First-principles data

At the r2SCAN level, Ba7Ir6O19 [C2/m] shows a B_0 of 113 GPa.

According to r2SCAN, tetragonal BaMnCuAs2 [I-4m2, No. 119] has a B_0 of 58 GPa.

According to r2SCAN+rVV10, hexagonal Ta2Fe3Ge [P6_3/mmc, No. 194] has a B_0 of 196 GPa.

At the r2SCAN level, orthorhombic Fe3NiP2 [Pmc2_1, No. 26] shows a B_0 of 215 GPa.

At the r2SCAN level, triclinic AgMg4Ti5O16 [P1, No. 1] shows a B_0 of 128 GPa.

According to r2SCAN+U, σ-Ni2P2O7 has a B_0 of 137 GPa.

At the r2SCAN level, monoclinic Be2Sn2SbP3 [C2, No. 5] shows a B_0 of 71 GPa.

At the r2SCAN+U level, tetragonal Mo2O5 [I-4, No. 82] shows a B_0 of 144 GPa.